[transition-state theory on r²SCAN+rVV10] Ru(0001) with 1.0×10¹⁴ cm⁻² F adsorbed on the terrace, etch step *RuOF2 + *F → RuOF3(g) (the Ru is an adatom, and takes F from the terrace), 1.01 nm^2 surface supercell (remark: not checked against measurements; a structure isn't fully relaxed; the products lie above the transition state): base-10 logarithm of the rate constant over the barrier, in s⁻¹, at 25 °C = 2.1, base-10 logarithm of the rate constant over the barrier, in s⁻¹, at 250 °C = 6.5, base-10 logarithm of the rate constant over the barrier, in s⁻¹, at 600 °C = 8.8
[LAK + Boltzmann transport with a constant mean free path] Cu2Mo3Se4 [P-1], relaxed using the r2SCAN functional, a the shortest axis and c the longest (remark: not checked against measurements): transverse orbital magnetoresistance ratio averaged over three axes for field times mean free path of 100 T nm = 2.2 %, transverse orbital magnetoresistance ratio averaged over three axes for field times mean free path of 1000 T nm = 62 %, orbital magnetoresistance with field parallel to current (average of three axes, B times mean free path = 100 T nm) = 1.3 %, orbital magnetoresistance with field parallel to current (average of three axes, B times mean free path = 1000 T nm) = 28 %
[HSE06 hybrid DFT] wurtzite GaN, Ag_{Ga} defect, chemical potentials referenced to the elemental phases (remark: not checked against measurements): midgap formation energy = 6.21 eV, most stable charge state with the Fermi level at midgap = -1 e, formation energy E_f of the defect with charge +1 for a Fermi level at the top of the valence band = 5.90 eV, formation energy E_f of the defect with charge 0 for a Fermi level at the top of the valence band = 6.59 eV, formation energy E_f of the defect with charge -1 for a Fermi level at the top of the valence band = 7.82 eV, formation energy E_f of the defect with charge -2 for a Fermi level at the top of the valence band = 9.65 eV
[transition-state theory on optB88-vdW//r²SCAN+rVV10] amorphous SiO2 surface with an OH density of 4.1 nm⁻², MoO2Cl2 adsorbed on a full inhibitor layer of pyridine (bound by pyridine → pyridine*; 2.1 per nm²), less one molecule per cell,, simulation cell cross-section 1.45 nm² (remark: not checked against measurements; one patch of a glass that a learned potential made; the slab has a lower form; with estimated vibrations): Arrhenius activation energy Ea,des for desorption of the intact molecule, T = 400 °C = 1.06 eV, log10 of the first-order rate constant for molecular desorption in s⁻¹ at 250 °C = 7.0, log10 of the first-order rate constant for molecular desorption in s⁻¹ at 400 °C = 9.4, log10 of the first-order rate constant for molecular desorption in s⁻¹ at 550 °C = 10.8